Task: estimate the transition-state theory on r2SCAN+rVV10 result for the reaction GeH4(g) → GeH3* + H* (dissociative adsorption) at neighbouring atoms of two dimers in one row (bare Si and bare Si) on otherwise H-saturated Si(001)(2×1) (surface cell area 2.36 nm²) (remark: this method missed its lab check on barriers; the saddle may be that of another motion).
Answer: log10 of the gas-surface reaction rate in s⁻¹ per free site at a reactant gas pressure of 1 Torr and 400 °C 3.5, log10 of the gas-surface reaction rate in s⁻¹ per free site at a reactant gas pressure of 1 Torr and 600 °C 3.5, log10 of the gas-surface reaction rate in s⁻¹ per free site at a reactant gas pressure of 1 Torr and 800 °C 3.5 and log10 of the gas-surface reaction rate in s⁻¹ per free site at a reactant gas pressure of 1 Torr and 1000 °C 3.5

Task: estimate the transition-state theory on HSE06-D3(BJ)//r2SCAN+rVV10 with a CCSD(T) cluster correction result for the etch step (*O)3SiF + SF4(g) → (*O)2SiF2 + *OSF3 (SF4 breaking the Si-O back bond) on α-cristobalite SiO2(101) with 4.9 single silanols per nm² (1.63 nm² cell) (remark: r2SCAN+rVV10 missed its lab check on barriers).
Answer: log₁₀[r(1 Torr, 25 °C)/s⁻¹] for reaction from the gas phase (r per free site) -15.7, log₁₀[r(1 Torr, 250 °C)/s⁻¹] for reaction from the gas phase (r per free site) -8.8, log₁₀[r(1 Torr, 600 °C)/s⁻¹] for reaction from the gas phase (r per free site) -4.9, log10 of the elementary-step rate constant in s⁻¹ from the adsorbed state at T = 25 °C -12.2, log10 of the elementary-step rate constant in s⁻¹ from the adsorbed state at T = 250 °C -2.0 and log10 of the elementary-step rate constant in s⁻¹ from the adsorbed state at T = 600 °C 3.4